θ-Al2Cu, Sb_Al, 25% Sb
functional: PBEsol
near-Fermi-level density of states (DOS, window half-width ≈ 0.4 eV): 0.318 states/eV per atom